First-principles data

We ran transition-state theory on rev-vdW-DF2//r²SCAN+rVV10 on p-toluidine adsorbed on clean W(110) (1.13 nm² cell, gas at 10 Pa) (remark: this method missed its lab check on desorption) and found that its log10 of the equilibrium fractional coverage by the intact molecule, ignoring reactions (250 °C) is 0.0.
When bis(cyclopentadienyl)ruthenium adsorbed on a full inhibitor layer of acetic acid (bound by AcOH → C2H3O2* + ½ H2; 6.7 per nm²), less one molecule per cell, on clean Cu(111) (1.48 nm² cell, gas at 10 Pa) is calculated with transition-state theory on r²SCAN+rVV10 (remark: not checked against measurements; with estimated vibrations), the log10 of the equilibrium fractional coverage by the intact molecule, ignoring reactions (250 °C) is -7.0.
When H2 adsorbed on amorphous Si3N4 with 4.3 NH2 and 4.3 NH per nm², carrying the product of RuO4 → RuO4* (with new covalent bonds) (1.16 nm² cell, gas at 10 Pa) is calculated with transition-state theory on rev-vdW-DF2//r²SCAN+rVV10 (remark: not checked against measurements; one patch of a glass that a learned potential made; the precursor's own reaction is doubtful; the slab has a lower form), the log10 of the equilibrium fractional coverage by the intact molecule, ignoring reactions (250 °C) is -7.8.
When methoxo(methyl)bis(methylcyclopentadienyl)hafnium adsorbed on amorphous SiO2 with 4.1 OH per nm² (1.45 nm² cell, gas at 10 Pa) is calculated with transition-state theory on r²SCAN+rVV10 (remark: not checked against measurements; one patch of a glass that a learned potential made; the reference surface relaxed to a lower form; the slab has a lower form), the log10 of the equilibrium fractional coverage by the intact molecule, ignoring reactions (250 °C) is -1.9.